formula & symmetry & case & functional & remark & result \\
\hline
Cd6HgS4Se3 & R3m & neutral S self-interstitial, 42 atoms/cell & HISS & - & theoretical largest energy gap near the Fermi level 1.671 eV; theoretical HOMO-LUMO energy gap ΔE_HL 1.671 eV \\
HfAuAg & P4/nmm & (100) surface, 8.6 Å film & DFT-r2SCAN & - & γ_surf 1.69 J/m2 \\
Li2RaGeTeSe3 & Cm & - & DFT-r2SCAN & - & reciprocal of the direction-averaged inverse hole effective mass 0.791 m_0; energy relative to the composition-weighted average of Li2RaGeSe4 and Li2RaGeTe4 in their I-42m forms 10.54 meV/atom \\
SrSnS2 (strontium tin sulfide) & Cm & - & B1WC & - & theoretical largest energy gap near the Fermi level 1.089 eV; theoretical HOMO-LUMO energy gap ΔE_HL 1.089 eV \\
Sc2In2S & R-3m & (11-20) surface, 3.5 Å film & PET-MAD-S 1.6 (machine-learned potential) & - & γ_surf 0.92 J/m2 \\
Ta-Ni-Ga compound TaNi14Ga & P4/mmm & substitutional Pd impurity at the Ni site (site 1 of 5), sublattice concentration 1/28 & DFT-r2SCAN & - & substitutional energy 0.31 eV \\
Cd4Hg3S5Se2 & Cm & substitutional Sb impurity at the Se site (next to 3 Cd and 1 Hg), sublattice concentration 1/6 & r2SCAN+SOC & doubtful: it includes the strain energy of another functional's geometry & substitutional energy 2.21 eV \\
BiMnO3 (bismuth manganese oxide) & Pnma & (100) face, 11.2 Å thick layer & r2SCAN+rVV10 & doubtful: it includes the strain energy of another functional's geometry & γ_surf 0.96 J/m2 \\